DFT results

At the r2SCAN+rVV10 level, CaGa₄O₇ (20-1) (C2/c) on a Mg₂Ge (111) (Fm-3m) substrate shows a work of separation of 1.66 J/m² and an interface dipole of 0.33 eV. According to r2SCAN with HSE06 band edges, a substitutional fluorine impurity at the oxygen site (F_O) in ordered Mg₀.₇₅Zn₀.₂₅O (Cm) (Wyck. 2a, frac. coords. 0.3 0 0.3, most defect-favoring growth limit) (remark: further charges may be stable) has a formation energy with Fermi level at valence band top (charge -1) of 6.35 eV.